Hf6SiBi2 (P-62m) by r²SCAN => calculated energy gap 0.00 eV
BaNi5Sn2 (Immm) by r²SCAN => bulk resistivity times mean free path along the axis where the product is largest 17.4 ×10⁻¹⁶ Ω m², spin polarization of the current 1 %